Calculated properties

r2SCAN run on N-for-O substitution in amorphous In-Ga oxide with 1 In to every 2 Ga, charge -1, as a nitride ion, with N bonded to Ga at 1.88 Å, Ga at 1.88 Å, In at 2.19 Å, In at 2.48 Å (remark: a learned potential made the glass) finished: highest harmonic vibrational frequency of the defect atoms (host fixed) = 675 cm^-1, net charge on that N (Bader partitioning) = -1.57 e
transition-state theory with Eckart tunneling on PBE0-D3(BJ)//ωB97X-D3(BJ) run on gas-phase reaction H2O + Si(OCH3)(OSiH3)3 → Si(OH)(OSiH3)3 + CH3OH, second reactant: a molecular model of a methoxy group; surface modeled: silica (remark: not checked against measurements) finished: log₁₀[k∞(100 °C)/(cm³ molec⁻¹ s⁻¹)] = -54.3, log₁₀[k∞(200 °C)/(cm³ molec⁻¹ s⁻¹)] = -45.9, log₁₀[k∞(300 °C)/(cm³ molec⁻¹ s⁻¹)] = -40.3, log₁₀[k∞(400 °C)/(cm³ molec⁻¹ s⁻¹)] = -36.4